Computed values

Within RPBE on r2SCAN geometries, the (0001) I1 intrinsic stacking fault in elemental ruthenium (Ru) [P6_3/mmc] (under 2% compressive biaxial strain in the plane) (remark: not checked against measurements) is found to have a fault energy of 289 mJ/m².